Calculated properties

| Crystal | Theory | Result |
|---|---|---|
| Mo Σ7(123) grain boundary | r2SCAN (our DFT code, on a learned potential's structure, mesh ang: 32) | specific grain-boundary energy 2.11 J m-2 |
| a Σ9(221) grain boundary in Cu | PET-MAD (a learned potential) | specific grain-boundary energy 0.876 J m-2; GB expansion eGB 0.253 Å |
| a (10-11) grain boundary in Ru | LDA (VASP, on a learned potential's structure, mesh ang: 45) | specific grain-boundary energy 0.63 J m-2 |